First-principles data

ordered Mg₀.₇₅Zn₀.₂₅Ga [P1̄], neutral Ga_Mg center (12-fold site), 32-site supercell; vdW-DF2; average DOS within approximately ±0.4 eV of the Fermi level 0.356 states/eV per atom
MgSc3Pt2 [Pmc21], Zr substituting for Sc (site 1 of 3), 1 in 12; r²SCAN-L; average DOS within approximately ±0.4 eV of the Fermi level 0.815 states/eV per atom
V5Al [Cmmm]; DFT-PBEsol; average DOS within approximately ±0.4 eV of the Fermi level 1.073 states/eV per atom; G_Hill 63.82 GPa; isotropic Young's modulus in the Voigt–Reuss–Hill (VRH) scheme 171.1 GPa; Poisson's ratio (Voigt–Reuss–Hill average) 0.340; polycrystalline P-wave velocity 6.706 km s⁻¹; transverse sound velocity v_t of the polycrystalline aggregate 3.299 km s⁻¹
Mg12AuIn3 [P4/mmm], neutral Mg vacancy (site 2 of 5), 32-atom cell; OFR2 (remark: doubtful); average DOS within approximately ±0.4 eV of the Fermi level 0.434 states/eV per atom
CaInGe [P63/mmc]; OFR2; average DOS within approximately ±0.4 eV of the Fermi level 0.207 states/eV per atom
gamma-Ti3O5 [C2/c], N substituting for O (site 1 of 3), 1 in 20; DFT-HSE06; average DOS within approximately ±0.4 eV of the Fermi level 0.146 states/eV per atom
Hf₃Zr₃In [P6₃/m], Pb_In center, 1 out of 4; MS1; average DOS within approximately ±0.4 eV of the Fermi level 1.014 states/eV per atom
Fe₅Co₃Pt₈ [Pm], neutral V_Pt center (site 6 of 8), 32-site supercell; DFT (LDA); average DOS within approximately ±0.4 eV of the Fermi level 0.987 states/eV per atom; spin polarization P close to the Fermi level -44.50 %; net spin magnetic moment per cell 44.93 Bohr magnetons; largest local magnetic moment (spin contribution) 2.971 Bohr magnetons
Pd₅AuAg₂ [Pbam], neutral V_Ag center, 32-site supercell; DFT-PBEsol; average DOS within approximately ±0.4 eV of the Fermi level 0.937 states/eV per atom
Sc₂IrAl [P4/mmm], neutral V_Al center, 32-site supercell; DFT-r2SCAN; average DOS within approximately ±0.4 eV of the Fermi level 0.491 states/eV per atom
Mg₃ZnAl₃ [P6₃/m]; DFT-r2SCAN (remark: doubtful); average DOS within approximately ±0.4 eV of the Fermi level 0.350 states/eV per atom
NbPt₂ [Immm], Cd_Nb center, 1 out of 9; r²SCAN+rVV10; average DOS within approximately ±0.4 eV of the Fermi level 0.580 states/eV per atom